Calculated properties

HSE06 predicts that the (110) facet of Al1 Co1 Rh2 [Fm$\bar{3}$m] (t$_{film}$ = 8.3 Å) has a magnetic moment of 0.77 μB per atom.
HSE06+D3 predicts that Br2 Cd1 [R$\bar{3}$m] has a theoretical band gap of 4.08 eV.
PBEsol predicts that a neutral F interstitial defect (F$_\text{i}$) in infinite-layer CaCuO$_{2}$ (32-atom cell, chemical potentials of the pure elements) has a formation energy of -1.28 eV.
HSE06 predicts that the (100) facet of ordered ZnSn$_{0.5}$Ge$_{0.5}$As$_{2}$ [I$\bar{4}$] (t$_{film}$ = 8.6 Å) has an ionization energy of 5.26 eV.
PBEsol+DMFT gives a (010) film of IrCo (about 8 Å thick ({0001} on the underlying hexagonal axes)) a largest lasting moment of a d shell in the paramagnet of 0.796 μB, a largest instantaneous moment of a d shell of 1.661 μB and a mass enhancement of the quasiparticles of 1.764.
PBEsol gives the (001) facet of Li1 O1 [Pnma] (t$_{film}$ = 12.3 Å) an electron affinity of 2.36 eV.
PBEsol predicts that Mn5 Si1 [P$\bar{6}$2m] has a density of states within about 0.4 eV of the Fermi level of 1.104 states/eV per atom.
HISS predicts that L12 Fe$_{3}$Pt has a density of states within about 0.4 eV of the Fermi level of 0.634 states/eV per atom, a spin polarisation near the Fermi level of -72.23 % and a largest spin moment on one atom of 3.343 μB. In experiments on it, the ordered moment is 2.7 μB (ordered fcc, for Fe).
rSCAN gives the (100) facet of ordered MgS$_{0.8}$Se$_{0.2}$ [I4/mmm] (t$_{film}$ = 3.7 Å) an electron affinity of 3.20 eV.
HSE06 predicts that the neutral Sc vacancy (VSc) in Al2 N1 Sc6 [Fm$\bar{3}$m] (36-atom cell, chemical potentials of the pure elements) (remark: doubtful: it includes the strain energy of another functional's geometry) has a formation energy of 1.63 eV.
MS1 gives the (110) facet of ordered MgS$_{0.5}$Te$_{0.5}$ [I$\bar{4}$2d] (t$_{film}$ = 4.3 Å) an electron affinity of 2.64 eV.
optB88-vdW predicts that C1 Cr1 Mo2 N2 [P$\bar{6}$m2] has a density of states within about 0.4 eV of the Fermi level of 0.606 states/eV per atom.